At the r2SCAN level, a (2 1 1)-oriented orthorhombic lutetium tungsten boride LuWB4 surface (Pbam) shows a surface energy of 2.48 J/m².
At the r2SCAN level, the (001) surface of LaCrOS2 (Pnma) shows a surface energy of 0.69 J/m².
At the r2SCAN level, the (10-11) surface of Lu2Al3C3N (P63/mmc) (remark: may be polar) shows a surface energy of 2.14 J/m².
According to r2SCAN, the (100) surface of Ba2Ge (Pnma) has a surface energy of 0.51 J/m².
At the r2SCAN+rVV10 level, a (1 0 0)-oriented monoclinic rubidium thallium phosphide Rb2TlP7 surface (Cc) (remark: may be polar) shows a surface energy of 0.35 J/m².
According to r2SCAN+rVV10, a (0 0 1)-oriented monoclinic strontium aluminum phosphide Sr3Al2P4 surface (C2/c) has a surface energy of 0.86 J/m².
At the r2SCAN level, the (11-2) surface of K2HgZn2GeTe6 (C2/c) shows a surface energy of 0.28 J/m².
At the r2SCAN+rVV10 level, a (10-13)-oriented hexagonal Si2S surface (P63/mmc) (remark: perhaps lowered by a distortion) shows a surface energy of 0.65 J/m².
At the r2SCAN+rVV10 level, the (312) surface of AgCuHgSnTe4 (I-4) shows a surface energy of 0.46 J/m².
At the r2SCAN+D4 level, a (11-20)-oriented hexagonal titanium selenide TiSe surface (P-6m2) shows a surface energy of 1.45 J/m².
At the r2SCAN level, a (0 0 1)-oriented monoclinic Cu2HgSiTe2S2 surface (C2) shows a surface energy of 0.33 J/m².
At the r2SCAN+rVV10 level, a (0 1 0)-oriented monoclinic As2O2S surface (P21/c) shows a surface energy of 0.15 J/m².
At the r2SCAN level, a (1 1 2)-oriented tetragonal gallium bismuth arsenide Ga4Bi3As surface (I-42m) shows a surface energy of 0.57 J/m².
According to r2SCAN, the (111) surface of Nb6RhAl (Pm-3) has a surface energy of 2.35 J/m².
At the r2SCAN level, a (1 1 0)-oriented orthorhombic titanium tin oxide Ti2SnO6 surface (Pbcn) shows a surface energy of 1.27 J/m².
According to PBEsol, the (112) surface of Pd3S (Cmcm) has a surface energy of 1.07 J/m².